tetragonal ZnCa4Ba (P4/mmm)
functional: DFT-r2SCAN
zz component of the Ba electric-field-gradient tensor in its principal axis system: -8.31 ×10²¹ V/m²
unsigned quadrupole coupling constant (QCC) of Ba: 47.4 MHz
Ba NQR frequency ν_NQR (highest line): 23.7 MHz
zz component of the Zn electric-field-gradient tensor in its principal axis system: 0.10 ×10²¹ V/m²
unsigned quadrupole coupling constant (QCC) of Zn: 0.291 MHz
Zn NQR frequency ν_NQR (highest line): 0.087 MHz

orthorhombic In2PtPd5 (Pbam)
functional: DFT-r2SCAN
zz component of the Pt electric-field-gradient tensor in its principal axis system: -8.55 ×10²¹ V/m²
Pt-site field-gradient asymmetry parameter: 0.15

monoclinic OsCd2MgO6 (P2_1/c)
functional: DFT-r2SCAN
zz component of the Os electric-field-gradient tensor in its principal axis system: -18.3 ×10²¹ V/m²
Os-site field-gradient asymmetry parameter: 0.47
unsigned quadrupole coupling constant (QCC) of Os: 380 MHz
Os NQR frequency ν_NQR (highest line): 197 MHz

tetragonal Sn2AuIrLa (P4/nmm)
functional: DFT-r2SCAN
zz component of the Au electric-field-gradient tensor in its principal axis system: -8.31 ×10²¹ V/m²
Au-site field-gradient asymmetry parameter: 0.00

orthorhombic Au2Rh2Sr3Ge4 (Immm)
functional: DFT-r2SCAN
zz component of the Au electric-field-gradient tensor in its principal axis system: 39.9 ×10²¹ V/m²
Au-site field-gradient asymmetry parameter: 0.10
unsigned quadrupole coupling constant (QCC) of Au: 528 MHz
Au NQR frequency ν_NQR (highest line): 264 MHz

trigonal AlPtPdY (P-3m1)
functional: DFT-r2SCAN
zz component of the Pt electric-field-gradient tensor in its principal axis system: -3.53 ×10²¹ V/m²
Pt-site field-gradient asymmetry parameter: 0.00

orthorhombic WOsCsO6 (Imma)
functional: DFT-r2SCAN
zz component of the Os electric-field-gradient tensor in its principal axis system: -15.4 ×10²¹ V/m²
Os-site field-gradient asymmetry parameter: 0.14

monoclinic AuPd6Ni2 (C2/m)
functional: DFT-r2SCAN
zz component of the Ni electric-field-gradient tensor in its principal axis system: 2.36 ×10²¹ V/m²
Ni-site field-gradient asymmetry parameter: 0.02
unsigned quadrupole coupling constant (QCC) of Ni: 9.24 MHz
Ni NQR frequency ν_NQR (highest line): 4.62 MHz
zz component of the Au electric-field-gradient tensor in its principal axis system: 2.65 ×10²¹ V/m²
Au-site field-gradient asymmetry parameter: 0.58

orthorhombic Ir2RhLaB2 (Cmmm)
functional: DFT-r2SCAN
zz component of the Ir electric-field-gradient tensor in its principal axis system: -12.7 ×10²¹ V/m²
Ir-site field-gradient asymmetry parameter: 0.88
unsigned quadrupole coupling constant (QCC) of Ir: 251 MHz
Ir NQR frequency ν_NQR (highest line): 141 MHz
zz component of the B electric-field-gradient tensor in its principal axis system: -0.17 ×10²¹ V/m²

tetragonal AlTiPt2 (I4/mmm)
functional: DFT-r2SCAN
zz component of the Pt electric-field-gradient tensor in its principal axis system: -6.95 ×10²¹ V/m²
Pt-site field-gradient asymmetry parameter: 0.00

hexagonal Al3IrNi2Ti3 (P-62m)
functional: DFT-r2SCAN
zz component of the Ir electric-field-gradient tensor in its principal axis system: 27.5 ×10²¹ V/m²
Ir-site field-gradient asymmetry parameter: 0.00
unsigned quadrupole coupling constant (QCC) of Ir: 543 MHz
Ir NQR frequency ν_NQR (highest line): 272 MHz

tetragonal Pt2NiMo (I4/mmm)
functional: DFT-r2SCAN
zz component of the Pt electric-field-gradient tensor in its principal axis system: -0.53 ×10²¹ V/m²
Pt-site field-gradient asymmetry parameter: 0.00